Computed values

Within r²SCAN, FeCo3 (space group Immm, No. 71) is found to have an electrons per atom (filled shells, Fe 3d) of 6.7, a band centre from the Fermi level (filled shells, Fe 3d) of -3.41 eV, an electrons per atom (filled shells, Co 3d) of 7.7 and a band centre from the Fermi level (filled shells, Co 3d) of -3.20 eV. Within r²SCAN, CrRh3As4 (space group Pm, No. 6) is found to have an electrons per atom (filled shells, Cr 3d) of 5.1, a band centre from the Fermi level (filled shells, Cr 3d) of -2.33 eV, an electrons per atom (filled shells, Rh 4d) of 8.2, a band centre from the Fermi level (filled shells, Rh 4d) of -3.28 eV, an electrons per atom (filled shells, As 4s) of 1.6 and a band centre from the Fermi level (filled shells, As 4s) of -12.12 eV. NiInTaSe3 (space group P2_1/m, No. 11) was studied in r²SCAN, where its electrons per atom (filled shells, Ni 3d) equals 8.8, its band centre from the Fermi level (filled shells, Ni 3d) equals -2.13 eV, its electrons per atom (filled shells, In 5s) equals 1.8, its band centre from the Fermi level (filled shells, In 5s) equals -4.19 eV, its electrons per atom (filled shells, In 5p) equals 1.0 and its electrons per atom (filled shells, Ta 5d) equals 3.9. Rh2Te (space group Pnma, No. 62) was studied in r²SCAN, where its electrons per atom (filled shells, Rh 4d) equals 8.5, its band centre from the Fermi level (filled shells, Rh 4d) equals -2.37 eV, its electrons per atom (filled shells, Te 5s) equals 1.6, its band centre from the Fermi level (filled shells, Te 5s) equals -13.35 eV, its electrons per atom (filled shells, Te 5p) equals 3.8 and its band centre from the Fermi level (filled shells, Te 5p) equals -5.73 eV. Within r²SCAN, Ni5Pt4Cu (space group C2/m, No. 12) is found to have an electrons per atom (filled shells, Ni 3d) of 8.7, a band centre from the Fermi level (filled shells, Ni 3d) of -2.05 eV, an electrons per atom (filled shells, Pt 5d) of 9.0, a band centre from the Fermi level (filled shells, Pt 5d) of -3.68 eV, an electrons per atom (filled shells, Cu 3d) of 9.7 and a band centre from the Fermi level (filled shells, Cu 3d) of -2.62 eV. Within r²SCAN, Y2IrPt3Si4 (space group P-4m2, No. 115) is found to have an electrons per atom (filled shells, Si 3p) of 2.9 and a band centre from the Fermi level (filled shells, Si 3p) of -4.54 eV. Within r²SCAN, Pd6SbAs2 (space group C2/m) is found to have an electrons per atom (filled shells, As 4s) of 1.7, a band centre from the Fermi level (filled shells, As 4s) of -11.27 eV, an electrons per atom (filled shells, As 4p) of 3.3 and a band centre from the Fermi level (filled shells, As 4p) of -4.43 eV. Within r²SCAN, Sc5Au2 (space group Ibam, No. 72) is found to have an electrons per atom (filled shells, Sc 3d) of 1.9, a band centre from the Fermi level (filled shells, Sc 3d) of -1.52 eV, an electrons per atom (filled shells, Au 5d) of 9.5 and a band centre from the Fermi level (filled shells, Au 5d) of -5.38 eV.